Simulation summary

O2S3Sb2Sr2 [C2/m] (biaxially strained by +1.2% in the (001) plane) was studied in PBEsol+D3, where its E_strain equals 2.312 meV per atom and its mean in-plane stress σ∥ (positive = tensile) equals 1.438 GPa.
Ca5Se4Te [Immm] was studied in PET-OMat-S+D3(BJ) (machine-learned potential), where its cell volume per atom equals 27 Å³ per atom.
Within rev-vdW-DF2, At3La [Cmcm] is found to have a formation energy of -1.6 eV/atom.
Within r²SCAN, Al3NiPt2 [R3m] is found to have a lowest ω_opt(Γ) (< 0 if imaginary) of 72.44 cm-1.